Simulation summary

Crystal; Symmetry; Case; Method; Remark; Result
zinc blende ZnSe; F-43m, No. 216; Se-site Cl, charge +1, atom: Se with 4 Zn at 2.41 to 2.48 Å, 4.0 Å from the defect; PBEsol ΔSCF on r²SCAN geometries; such values missed their lab check, which had only other elements; Se 3d BE shift vs. pristine crystal 0.38 eV
aqueous conversion of [TeO2(H3SiO4)(OH)3]²⁻ (octahedral, singlet, ligand bound by 1 O, protonated at O ×3) to [TeO3(H3SiO4)(OH)]²⁻ (trigonal bipyramidal, singlet, ligand bound by 1 O, protonated at O ×3); -; "balanced by liquid water; ligand, in any protonation state: silicate"; PBE0-D3(BJ)/SMD//B3LYP-D4 with no outer waters; not checked against measurements; ΔG°(25 °C) 5.9 kJ mol⁻¹